Calculated properties

When a neutral Al antisite on the Co site (Al_Co) in Co2AlGe [Fm-3m] (simulation box of 32 atoms) is calculated with PBEsol, the mean density of states in a window of roughly ±0.4 eV centred on EF is 0.502 states/eV per atom, the spin polarization ratio near the Fermi energy is -1.79 % and the largest local spin magnetic moment μ_spin is 0.674 μ_B.
When vanadium-site Bi (Bi_V) in vanadium(IV) sulfide [P63mc] (1 out of 8) is calculated with vdW-DF-C09, the substitution energy is 5.3 eV.